Relaxed structures from a DFT study of these cases:
- an O vacancy with added N near the interface of orthorhombic Hf0.5Zr0.5O2(100) on amorphous Al2O3
- an O vacancy near the interface of orthorhombic Hf0.5Zr0.5O2(100) on amorphous Al2O3

They can include metastable forms and reference structures, such as a clean host or a free molecule. Learned potentials proposed many of the starting structures, and made any amorphous part.

A periodic cell (Al54Hf25NO180Zr25, charge +4, net moment 1 μB), relaxed in r2SCAN:
285
Lattice="11.3069 0 0 0.0483 11.343 0 0 0 24.4208" pbc="T T T"
O 6.192 1.598 0.115
O 7.091 3.99 0.106
O 3.616 8.202 0.091
O 7.451 8.758 0.127
O 4.495 10.757 0.084
O 1.385 3.441 0.191
O 4.668 4.498 0.226
O 8.615 6.167 0.207
O 10.063 10.149 0.364
O 8.91 2.194 0.452
O 11.124 6.505 0.544
O 1.821 11.024 0.509
Zr 4.121 6.403 1.042
Zr 6.408 11.101 0.956
Zr 1.893 1.679 1.154
Zr 8.84 4.298 1.171
Zr 11.071 8.4 1.206
Hf 1.056 5.095 1.423
Hf 9.85 0.657 1.54
Hf 5.522 3.053 1.456
Hf 7.507 7.261 1.504
Hf 3.23 9.749 1.452
O 3.773 1.824 1.822
O 8.161 10.966 1.978
O 10.63 4.059 2.081
O 1.519 8.62 2.054
O 5.894 6.204 2.232
O 9.423 7.957 2.414
O 0.385 1.159 2.505
O 2.775 5.661 2.529
O 5.055 10.237 2.485
O 7.283 3.435 2.584
O 6.052 1.223 2.697
O 3.836 8.022 2.723
O 1.61 3.41 2.78
O 8.333 5.707 2.803
O 10.569 10.287 2.83
O 0.355 6.402 3.129
O 7.067 8.571 3.123
O 2.614 10.953 3.123
O 9.362 1.789 3.207
O 4.848 3.951 3.221
Zr 4.318 0.673 3.701
Zr 8.785 9.694 3.686
Zr 11.115 2.923 3.768
Zr 6.553 5.158 3.849
Zr 2.08 7.453 3.768
Hf 7.522 1.874 4.055
Hf 3.039 4.113 4.093
Hf 9.847 6.409 4.052
Hf 5.287 8.688 4.076
Hf 0.776 10.924 4.078
O 3.122 2.043 4.628
O 0.904 8.883 4.645
O 7.682 11.142 4.634
O 9.955 4.37 4.657
O 5.399 6.645 4.699
O 0.11 1.303 5.137
O 2.375 5.853 5.134
O 9.173 8.127 5.094
O 4.646 10.421 5.145
O 6.9 3.563 5.197
O 5.751 1.34 5.337
O 1.254 3.588 5.387
O 8.045 5.869 5.38
O 3.505 8.16 5.379
O 10.318 10.401 5.408
O 8.803 2.056 5.821
O 4.296 4.319 5.84
O 11.076 6.598 5.823
O 6.563 8.876 5.824
O 2.036 11.099 5.854
Zr 6.471 10.937 6.348
Zr 1.897 1.82 6.367
Zr 8.715 4.123 6.371
Zr 4.188 6.393 6.376
Zr 10.969 8.657 6.36
Hf 9.939 0.646 6.687
Hf 5.466 2.91 6.694
Hf 0.928 5.178 6.685
Hf 7.718 7.453 6.684
Hf 3.218 9.721 6.724
O 3.752 1.737 7.276
O 10.54 4.037 7.289
O 6.038 6.287 7.256
O 1.494 8.596 7.308
O 8.291 10.821 7.295
O 0.408 1.132 7.75
O 2.689 5.682 7.724
O 7.223 3.453 7.774
O 9.477 7.98 7.771
O 5.009 10.228 7.848
O 6.138 1.177 7.965
O 1.561 3.411 8.009
O 8.408 5.705 7.993
O 3.867 7.972 8.001
O 10.625 10.209 8.024
O 9.356 1.812 8.454
O 4.863 4.006 8.476
O 0.33 6.315 8.473
O 7.118 8.535 8.479
O 2.639 10.813 8.537
Zr 4.337 0.654 8.958
Zr 11.039 2.928 9
Zr 6.585 5.191 8.977
Zr 2.071 7.408 8.97
Zr 8.823 9.72 9.005
Hf 7.544 1.963 9.334
Hf 3.038 4.048 9.284
Hf 9.829 6.417 9.319
Hf 0.758 10.895 9.264
Hf 5.317 8.63 9.366
O 5.354 6.594 9.836
O 3.095 1.999 9.859
O 7.743 11.248 9.917
O 9.963 4.412 9.966
O 0.924 8.853 9.979
O 2.383 5.747 10.247
O 0.083 1.256 10.312
O 6.95 3.647 10.39
O 9.243 8.134 10.445
O 5.673 1.421 10.557
O 7.993 5.957 10.575
O 4.636 10.386 10.643
O 1.238 3.547 10.691
O 3.471 8.072 10.66
O 10.245 10.451 10.666
O 6.7 8.927 11.032
O 8.829 2.114 11.125
O 4.287 4.229 11.181
O 11.083 6.657 11.24
O 1.889 10.977 11.204
Zr 1.855 1.681 11.463
Zr 4.126 6.239 11.525
Zr 6.52 10.983 11.475
Zr 10.993 8.744 11.596
Zr 8.614 4.232 11.655
Hf 0.872 5.134 11.9
Hf 7.792 7.45 11.936
Hf 3.099 9.607 11.947
Hf 10.02 0.788 12.034
Hf 5.359 2.77 12.179
O 5.863 6.669 12.458
O 10.475 4.204 12.626
O 3.421 1.935 12.687
O 2.444 6.094 12.726
O 0.398 1.665 12.901
O 1.381 8.587 12.898
O 8.396 10.945 12.863
O 6.139 0.96 13.003
O 7.093 3.478 13.001
O 8.331 5.838 13.152
O 9.466 8.227 13.214
O 10.972 10.435 13.246
O 3.916 8.056 13.531
N 6.114 9.709 13.454
O 6.812 8.592 13.73
O 9.446 2.025 13.799
O 1.436 3.908 13.792
O 2.95 10.422 13.821
Al 10.999 3.019 13.877
Al 2.892 2.829 14.134
O 4.439 3.68 14.113
Al 2.142 7.16 14.118
Al 5.484 7.327 14.115
Al 9.445 9.882 14.051
Al 7.082 0.12 14.306
Al 7.937 2.72 14.325
Al 1.209 9.954 14.252
O 0.388 6.425 14.514
O 5.625 10.29 14.591
Al 10.182 7.343 14.726
Al 7.773 5.585 14.807
O 5.997 5.786 14.87
Al 3.916 9.367 15.025
O 7.099 1.557 15.312
Al 4.474 4.942 15.298
O 2.829 5.765 15.309
O 2.073 8.489 15.345
O 8.277 10.447 15.268
O 8.248 4.029 15.438
Al 1.044 4.927 15.398
O 10.55 8.985 15.36
O 10.929 3.78 15.526
O 2.339 2.171 15.579
O 8.861 6.689 15.672
O 5.098 8.058 15.705
O 0.909 10.979 15.709
Al 1.65 0.998 16.589
O 3.476 10.004 16.619
Al 9.55 3.79 16.662
Al 11.191 9.953 16.723
Al 7.358 1.849 17.036
O 4.406 4.801 17.038
Al 8.294 10.208 17.019
Al 2.411 8.66 17.114
O 1.171 5.223 17.205
Al 6.121 8.026 17.161
O 9.103 2.175 17.269
O 7.859 8.551 17.329
O 6.753 6.331 17.49
O 9.896 10.76 17.53
O 6.529 3.184 17.617
Al 2.901 5.606 17.575
Al 8.653 6.851 17.631
O 7.275 0.189 17.677
O 0.403 1.419 17.784
O 9.5 5.119 17.786
Al 5.961 4.753 17.911
O 3.175 7.327 17.898
O 0.928 9.19 17.904
O 2.69 0.616 17.972
O 5.438 9.356 18.079
Al 4.048 10.741 18.119
O 10.347 7.345 18.166
Al 10.07 1.094 18.361
Al 11.278 5.809 18.465
O 5.073 0.428 19.055
Al 1.552 1.182 19.245
Al 0.122 8.305 19.332
Al 6.862 0.165 19.41
O 3.15 5.279 19.357
O 1.172 6.877 19.434
O 3.402 9.632 19.607
O 1.639 2.934 19.748
O 5.885 4.855 19.66
O 10.227 2.218 19.798
O 8.06 6.725 19.777
Al 3.008 7.026 19.825
Al 5.146 9.123 19.787
O 8.887 0.247 19.856
O 10.8 4.869 19.939
O 4.965 7.409 19.949
O 0.516 11.209 19.982
O 9.918 8.876 20.239
O 6.882 1.661 20.342
O 8.119 3.755 20.337
Al 3.05 3.854 20.324
Al 9.061 5.184 20.281
Al 6.329 6.374 20.347
O 4.469 2.86 20.428
O 6.505 10.095 20.388
Al 4.407 1.123 20.521
Al 0.077 3.315 20.469
O 2.701 0.692 20.594
Al 8.641 2.036 20.634
Al 6.284 3.365 20.589
Al 2.09 10.336 20.725
Al 10.255 10.614 20.655
O 0.991 8.916 20.912
Al 8.93 7.733 21.243
O 9.239 6.047 21.795
O 3.017 7.195 21.763
O 5.002 0.34 22
O 2.506 4.337 21.976
O 6.39 6.235 22.085
O 7.732 8.722 22.067
Al 6.324 10.373 22.135
O 0.23 2.814 22.156
O 8.777 2.095 22.395
O 6.277 3.499 22.358
Al 0.279 8.204 22.386
O 5.278 8.912 22.447
O 2.819 10.128 22.372
O 10.33 10.619 22.392
O 0.442 6.437 22.451
Al 2.087 5.944 22.659
Al 3.58 8.579 22.796
Al 1.801 3.017 22.956
O 9.884 8.083 22.967
Al 3.632 0.171 23.139
Al 6.555 7.796 23.097
O 2.741 1.64 23.429
Al 10.202 2.52 23.428
Al 6.044 4.978 23.433
Al 10.084 6.068 23.413
Al 8.829 9.629 23.433
O 7.459 10.934 23.381
Al 7.371 2.477 23.488
O 10.048 4.266 23.832
O 0.837 9.01 23.815
Al 0.251 10.745 23.814
O 11.142 1.155 24.26
O 5.908 6.709 24.334
O 2.388 5.876 24.38

A periodic cell (Al54Hf25NO180Zr25, charge +5), relaxed in HSE06:
285
Lattice="11.3069 0 0 0.0483 11.343 0 0 0 24.4208" pbc="T T T"
O 6.2 1.596 0.125
O 7.093 3.988 0.11
O 3.613 8.191 0.095
O 7.45 8.747 0.127
O 4.493 10.758 0.082
O 1.377 3.423 0.205
O 4.676 4.51 0.24
O 8.622 6.151 0.231
O 10.057 10.139 0.376
O 8.913 2.201 0.457
O 1.817 11.024 0.506
O 11.132 6.517 0.554
Zr 4.127 6.397 1.044
Zr 6.404 11.106 0.951
Zr 1.897 1.665 1.149
Zr 8.84 4.289 1.175
Zr 11.076 8.399 1.21
Hf 1.057 5.093 1.425
Hf 3.228 9.749 1.449
Hf 9.85 0.656 1.54
Hf 5.522 3.051 1.458
Hf 7.513 7.261 1.506
O 3.766 1.834 1.833
O 8.152 10.98 1.982
O 10.623 4.09 2.103
O 1.508 8.644 2.074
O 5.889 6.236 2.248
O 9.431 7.964 2.418
O 0.389 1.171 2.5
O 2.775 5.675 2.527
O 5.054 10.246 2.479
O 7.28 3.443 2.581
O 6.044 1.23 2.701
O 3.827 8.034 2.731
O 1.605 3.423 2.787
O 8.329 5.708 2.811
O 10.558 10.303 2.843
O 0.367 6.429 3.13
O 7.078 8.589 3.122
O 2.623 10.976 3.113
O 9.374 1.813 3.197
O 4.858 3.976 3.214
Zr 4.319 0.673 3.69
Zr 8.781 9.696 3.677
Zr 11.118 2.93 3.756
Zr 6.555 5.162 3.836
Zr 2.084 7.458 3.761
Hf 7.531 1.876 4.043
Hf 9.854 6.416 4.045
Hf 3.046 4.122 4.083
Hf 5.295 8.691 4.068
Hf 0.785 10.929 4.071
O 3.157 2.06 4.639
O 7.713 11.152 4.646
O 9.986 4.386 4.671
O 5.433 6.661 4.715
O 0.949 8.899 4.675
O 0.135 1.316 5.129
O 2.396 5.864 5.127
O 9.195 8.141 5.088
O 4.667 10.429 5.136
O 6.918 3.571 5.179
O 5.771 1.339 5.336
O 1.273 3.595 5.387
O 8.058 5.875 5.377
O 3.524 8.161 5.391
O 10.355 10.405 5.415
O 8.834 2.08 5.803
O 4.32 4.347 5.829
O 11.105 6.626 5.819
O 6.586 8.901 5.821
O 2.067 11.126 5.844
Zr 1.921 1.829 6.345
Zr 8.729 4.131 6.344
Zr 6.482 10.942 6.336
Zr 4.209 6.4 6.358
Zr 10.997 8.666 6.35
Hf 9.958 0.66 6.661
Hf 5.473 2.915 6.671
Hf 0.949 5.195 6.667
Hf 7.726 7.463 6.668
Hf 3.231 9.734 6.718
O 3.753 1.779 7.294
O 10.547 4.096 7.3
O 6.041 6.33 7.272
O 8.313 10.849 7.291
O 1.503 8.636 7.373
O 0.426 1.155 7.739
O 7.229 3.464 7.734
O 2.705 5.711 7.713
O 9.487 7.993 7.749
O 5.018 10.247 7.835
O 6.134 1.187 7.957
O 1.575 3.44 8.002
O 8.409 5.712 7.972
O 3.893 7.981 8.016
O 10.664 10.204 8.018
O 9.383 1.846 8.424
O 4.885 4.042 8.463
O 0.371 6.368 8.481
O 7.147 8.568 8.498
O 2.661 10.857 8.514
Zr 6.595 5.197 8.945
Zr 4.335 0.667 8.951
Zr 11.059 2.952 8.962
Zr 2.126 7.402 8.966
Zr 8.853 9.729 8.955
Hf 0.788 10.944 9.245
Hf 7.563 1.98 9.281
Hf 3.063 4.061 9.265
Hf 9.847 6.399 9.274
Hf 5.333 8.642 9.374
O 3.129 2.04 9.887
O 5.443 6.603 9.896
O 7.783 11.266 9.895
O 9.999 4.415 9.965
O 2.473 5.763 10.243
O 1.175 8.919 10.191
O 0.1 1.3 10.288
O 7.02 3.664 10.323
O 9.276 8.139 10.399
O 5.687 1.437 10.539
O 8.04 5.952 10.545
O 4.656 10.381 10.607
O 10.313 10.434 10.6
O 1.255 3.586 10.672
O 3.571 8.045 10.662
O 8.84 2.114 11.097
O 6.729 8.982 11.108
O 1.937 11.112 11.146
O 4.374 4.253 11.213
O 11.088 6.654 11.209
Zr 6.536 11.006 11.384
Zr 1.862 1.754 11.474
Zr 8.623 4.204 11.611
Zr 4.171 6.247 11.55
Zr 10.973 8.707 11.567
Hf 2.864 9.532 11.837
Hf 10.045 0.765 11.94
Hf 0.85 5.12 11.91
Hf 7.814 7.41 11.869
Hf 5.335 2.743 12.197
O 5.915 6.855 12.512
O 10.453 4.171 12.626
O 3.431 1.92 12.715
O 2.454 6.031 12.703
O 8.476 10.857 12.775
O 0.352 1.638 12.869
O 1.29 8.475 12.92
O 6.279 0.927 12.953
O 7.07 3.503 12.964
O 8.32 5.83 13.112
O 9.446 8.197 13.197
O 11 10.396 13.167
O 3.829 7.955 13.569
O 9.354 1.964 13.768
O 1.425 3.846 13.762
O 2.814 10.297 13.755
Al 10.962 2.967 13.858
O 6.526 8.95 13.879
Al 9.529 9.837 14.007
O 4.454 3.644 14.148
Al 2.126 7.066 14.119
Al 7.49 0.266 14.156
Al 2.897 2.811 14.166
Al 5.426 7.386 14.15
Al 7.904 2.799 14.312
Al 1.112 9.854 14.276
N 6.264 10.108 14.265
O 0.372 6.334 14.486
Al 10.204 7.298 14.691
O 5.175 10.396 14.71
Al 7.75 5.62 14.771
O 5.968 5.818 14.848
Al 3.703 9.239 15.035
O 7.131 1.571 15.276
Al 4.469 4.932 15.308
O 2.802 5.687 15.29
O 10.663 8.95 15.283
O 8.5 10.534 15.258
O 8.256 4.08 15.412
Al 1.039 4.848 15.4
O 2.033 8.385 15.383
O 10.917 3.707 15.504
O 2.308 2.167 15.599
O 8.842 6.73 15.623
O 5.069 8.073 15.742
O 0.891 10.952 15.705
Al 1.628 0.973 16.593
Al 9.542 3.768 16.643
O 3.392 9.933 16.646
Al 11.188 9.935 16.733
Al 7.351 1.843 17.012
O 4.402 4.814 17.048
Al 8.316 10.226 17.007
O 1.151 5.186 17.201
Al 6.099 8.02 17.192
Al 2.363 8.595 17.173
O 9.094 2.163 17.264
O 7.835 8.57 17.256
O 6.537 3.204 17.544
O 6.762 6.337 17.49
Al 2.875 5.554 17.615
Al 8.649 6.847 17.585
O 9.904 10.726 17.563
O 7.266 0.182 17.654
O 9.521 5.131 17.707
O 0.385 1.39 17.792
Al 5.965 4.752 17.91
O 3.156 7.273 17.924
O 0.889 9.159 17.924
O 2.669 0.592 17.969
O 5.414 9.346 18.096
Al 4.01 10.702 18.12
O 10.315 7.345 18.16
Al 10.053 1.079 18.377
Al 11.234 5.791 18.446
O 5.047 0.406 19.039
Al 1.534 1.157 19.251
Al 6.832 0.15 19.393
O 3.125 5.243 19.384
O 1.139 6.848 19.423
Al 0.091 8.278 19.351
O 3.376 9.605 19.61
O 5.879 4.836 19.657
O 10.205 2.203 19.804
O 1.615 2.909 19.762
O 8.044 6.703 19.811
Al 2.983 6.994 19.843
Al 5.121 9.11 19.807
O 8.873 0.233 19.852
O 10.749 4.85 19.921
O 4.953 7.39 19.95
O 0.502 11.189 19.997
O 6.865 1.653 20.317
Al 3.027 3.82 20.35
Al 9.031 5.176 20.335
O 9.901 8.853 20.258
O 4.454 2.838 20.441
O 8.1 3.742 20.352
Al 6.312 6.355 20.361
O 6.484 10.09 20.39
Al 4.393 1.099 20.513
Al 0.051 3.305 20.469
O 2.689 0.666 20.59
Al 8.62 2.02 20.637
Al 6.265 3.35 20.605
Al 2.07 10.314 20.729
Al 10.238 10.594 20.662
O 0.974 8.892 20.917
Al 8.912 7.718 21.267
O 9.228 6.039 21.831
O 3.001 7.177 21.768
O 4.984 0.324 21.996
O 2.48 4.319 21.991
O 6.372 6.227 22.097
O 7.717 8.719 22.074
Al 6.309 10.361 22.139
O 0.204 2.815 22.159
O 8.76 2.088 22.4
O 6.266 3.494 22.37
Al 0.26 8.198 22.397
O 5.263 8.897 22.44
O 2.805 10.11 22.374
O 10.311 10.599 22.399
O 0.432 6.434 22.467
Al 2.073 5.93 22.671
Al 3.568 8.564 22.799
Al 1.772 3.001 22.966
O 9.868 8.075 22.98
Al 3.614 0.158 23.136
Al 6.544 7.791 23.103
O 2.721 1.628 23.433
Al 10.186 2.517 23.434
Al 6.044 4.976 23.444
Al 10.083 6.066 23.437
Al 8.816 9.619 23.44
O 7.435 10.917 23.394
Al 7.365 2.482 23.493
O 0.82 9.006 23.825
Al 0.232 10.737 23.815
O 10.049 4.262 23.854
O 11.127 1.144 24.258
O 5.913 6.705 24.346
O 2.395 5.863 24.387

A periodic cell (Al54Hf25NO180Zr25, charge +5), relaxed in HSE06:
285
Lattice="11.3069 0 0 0.0483 11.343 0 0 0 24.4208" pbc="T T T"
O 6.203 1.6 0.125
O 7.096 3.991 0.11
O 3.616 8.194 0.096
O 7.463 8.747 0.126
O 4.496 10.763 0.083
O 1.384 3.426 0.203
O 4.682 4.513 0.238
O 8.626 6.154 0.228
O 10.061 10.145 0.374
O 8.916 2.204 0.453
O 1.819 11.028 0.508
O 11.136 6.52 0.551
Zr 4.13 6.4 1.043
Zr 6.405 11.111 0.952
Zr 1.898 1.669 1.149
Zr 8.844 4.292 1.172
Zr 11.077 8.403 1.207
Hf 1.059 5.095 1.425
Hf 3.229 9.751 1.448
Hf 9.851 0.659 1.541
Hf 5.523 3.054 1.459
Hf 7.517 7.261 1.507
O 3.767 1.835 1.836
O 8.153 10.982 1.984
O 10.625 4.088 2.103
O 1.509 8.644 2.074
O 5.892 6.236 2.25
O 9.433 7.966 2.419
O 0.39 1.172 2.5
O 2.776 5.675 2.527
O 5.054 10.248 2.481
O 7.281 3.443 2.584
O 6.044 1.231 2.705
O 3.828 8.034 2.731
O 1.605 3.423 2.789
O 8.33 5.709 2.809
O 10.559 10.305 2.842
O 0.367 6.425 3.131
O 7.078 8.589 3.123
O 2.624 10.974 3.117
O 9.371 1.812 3.2
O 4.858 3.977 3.216
Zr 4.318 0.672 3.693
Zr 8.783 9.696 3.679
Zr 11.117 2.929 3.759
Zr 6.555 5.16 3.837
Zr 2.083 7.457 3.761
Hf 7.529 1.874 4.048
Hf 9.854 6.413 4.047
Hf 3.046 4.12 4.086
Hf 5.294 8.689 4.069
Hf 0.784 10.927 4.072
O 3.155 2.056 4.643
O 9.984 4.383 4.676
O 5.431 6.658 4.717
O 0.942 8.896 4.674
O 7.71 11.15 4.652
O 0.132 1.312 5.128
O 2.393 5.861 5.127
O 9.191 8.137 5.09
O 4.665 10.426 5.141
O 6.912 3.569 5.187
O 5.769 1.336 5.346
O 1.271 3.591 5.392
O 8.056 5.871 5.378
O 3.52 8.159 5.387
O 10.345 10.403 5.412
O 8.829 2.078 5.809
O 4.315 4.339 5.834
O 11.101 6.623 5.819
O 6.581 8.897 5.826
O 2.064 11.122 5.85
Zr 1.918 1.824 6.349
Zr 8.718 4.127 6.35
Zr 6.476 10.938 6.341
Zr 4.204 6.396 6.36
Zr 10.991 8.663 6.351
Hf 9.953 0.654 6.662
Hf 5.467 2.91 6.683
Hf 0.94 5.19 6.67
Hf 7.719 7.456 6.672
Hf 3.232 9.726 6.721
O 3.747 1.772 7.308
O 10.537 4.089 7.305
O 6.039 6.312 7.27
O 8.301 10.852 7.305
O 1.497 8.639 7.373
O 0.419 1.149 7.733
O 2.697 5.703 7.711
O 7.226 3.454 7.751
O 9.48 7.99 7.753
O 5.018 10.242 7.85
O 6.127 1.181 7.977
O 1.561 3.435 8.01
O 8.401 5.707 7.981
O 3.889 7.976 8.006
O 10.652 10.201 8.007
O 9.374 1.834 8.438
O 4.875 4.03 8.469
O 0.355 6.369 8.48
O 7.141 8.559 8.496
O 2.667 10.843 8.523
Zr 4.331 0.658 8.968
Zr 11.045 2.954 8.966
Zr 6.583 5.191 8.955
Zr 2.122 7.392 8.961
Zr 8.841 9.722 8.958
Hf 0.788 10.93 9.229
Hf 7.555 1.961 9.3
Hf 3.053 4.05 9.273
Hf 9.835 6.401 9.283
Hf 5.331 8.634 9.382
O 3.102 2.024 9.896
O 5.414 6.589 9.876
O 7.785 11.253 9.941
O 9.992 4.42 9.98
O 2.44 5.75 10.236
O 1.18 8.909 10.183
O 0.106 1.291 10.269
O 6.984 3.641 10.35
O 9.265 8.136 10.414
O 5.664 1.408 10.568
O 8.016 5.949 10.556
O 3.558 8.032 10.649
O 10.338 10.416 10.57
O 1.23 3.572 10.69
O 4.636 10.372 10.651
O 8.852 2.132 11.107
O 6.704 8.959 11.09
O 4.337 4.234 11.199
O 11.075 6.641 11.221
O 1.909 11.111 11.153
Zr 1.851 1.75 11.489
Zr 4.139 6.234 11.545
Zr 6.54 11.003 11.46
Zr 8.599 4.221 11.618
Zr 10.987 8.692 11.571
Hf 2.882 9.544 11.809
Hf 10.052 0.731 11.861
Hf 0.817 5.1 11.927
Hf 7.796 7.422 11.894
Hf 5.349 2.76 12.18
O 5.888 6.731 12.487
O 3.433 1.913 12.712
O 10.402 4.14 12.665
O 2.426 6.002 12.704
O 8.561 10.856 12.713
O 0.28 1.629 12.871
O 1.311 8.459 12.915
O 6.438 1.032 12.959
O 7.035 3.607 12.977
O 8.337 5.867 13.145
O 9.48 8.191 13.188
O 11.028 10.38 13.157
O 3.852 7.907 13.546
N 6.279 9.823 13.579
O 2.846 10.287 13.737
O 9.183 1.888 13.832
O 1.401 3.819 13.762
O 6.718 8.659 13.768
Al 10.924 2.944 13.879
Al 9.537 9.827 13.983
Al 7.784 0.518 14.084
O 4.454 3.636 14.149
Al 2.134 7.061 14.111
Al 5.432 7.303 14.142
Al 2.898 2.806 14.162
O 5.305 10.218 14.187
Al 1.146 9.847 14.262
Al 7.784 2.902 14.362
O 0.373 6.327 14.493
Al 10.212 7.305 14.692
Al 7.767 5.668 14.802
O 5.976 5.785 14.887
Al 3.774 9.243 14.991
O 8.395 10.535 15.161
O 7.086 1.624 15.311
Al 4.464 4.905 15.325
O 2.802 5.672 15.288
O 10.644 8.965 15.285
O 8.259 4.133 15.448
Al 1.033 4.836 15.401
O 2.065 8.396 15.364
O 10.901 3.687 15.516
O 2.312 2.172 15.599
O 8.862 6.759 15.65
O 5.109 8.105 15.697
O 0.91 10.949 15.689
Al 1.635 0.969 16.586
O 3.45 9.967 16.59
Al 9.535 3.781 16.673
Al 11.192 9.944 16.72
Al 8.287 10.257 16.937
Al 7.331 1.865 17.034
O 4.399 4.821 17.062
Al 2.398 8.632 17.144
O 1.148 5.187 17.2
Al 6.119 8.05 17.159
O 7.848 8.6 17.239
O 9.082 2.178 17.279
O 6.765 6.368 17.49
O 9.883 10.756 17.486
O 7.262 0.196 17.648
O 6.542 3.238 17.572
Al 2.871 5.574 17.611
Al 8.658 6.879 17.605
O 9.524 5.149 17.732
O 0.387 1.381 17.783
Al 5.965 4.787 17.92
O 3.163 7.295 17.905
O 0.912 9.178 17.903
O 2.675 0.588 17.96
O 5.422 9.356 18.081
Al 4.035 10.72 18.096
O 10.332 7.364 18.161
Al 10.05 1.081 18.366
Al 11.245 5.807 18.451
O 5.06 0.416 19.035
Al 1.54 1.16 19.243
Al 0.113 8.297 19.342
Al 6.849 0.153 19.39
O 3.129 5.26 19.381
O 1.155 6.863 19.415
O 3.384 9.616 19.588
O 5.886 4.86 19.667
O 8.89 0.237 19.834
O 10.218 2.209 19.798
O 1.627 2.914 19.752
O 8.056 6.722 19.801
Al 2.994 7.011 19.838
Al 5.127 9.123 19.79
O 10.768 4.859 19.925
O 4.957 7.407 19.954
O 0.512 11.191 19.989
O 6.881 1.661 20.308
Al 3.037 3.831 20.341
O 8.111 3.754 20.345
Al 9.045 5.187 20.322
O 9.919 8.864 20.255
O 4.465 2.848 20.431
Al 6.323 6.378 20.365
O 6.489 10.095 20.385
Al 4.403 1.109 20.508
Al 0.064 3.31 20.466
O 2.699 0.674 20.582
Al 8.633 2.034 20.631
Al 6.278 3.362 20.596
Al 2.086 10.321 20.721
Al 10.25 10.604 20.661
O 0.991 8.899 20.914
Al 8.927 7.731 21.264
O 9.237 6.049 21.821
O 3.01 7.184 21.768
O 4.995 0.332 21.992
O 2.488 4.323 21.985
O 6.388 6.238 22.1
O 7.727 8.729 22.07
Al 6.318 10.364 22.136
O 0.214 2.818 22.156
O 8.767 2.093 22.395
O 6.276 3.501 22.365
Al 0.272 8.204 22.393
O 2.821 10.115 22.367
O 10.319 10.611 22.397
O 0.441 6.439 22.464
O 5.276 8.904 22.451
Al 2.082 5.935 22.668
Al 3.579 8.569 22.799
Al 1.782 3.006 22.963
O 9.878 8.082 22.974
Al 3.626 0.164 23.132
Al 6.557 7.798 23.108
O 2.728 1.63 23.431
Al 10.194 2.521 23.431
Al 6.052 4.982 23.443
Al 10.089 6.07 23.431
Al 8.822 9.625 23.439
O 7.44 10.922 23.396
Al 7.371 2.485 23.491
O 0.827 9.013 23.822
Al 0.238 10.744 23.815
O 10.054 4.266 23.851
O 11.133 1.15 24.259
O 5.917 6.71 24.348
O 2.399 5.865 24.385
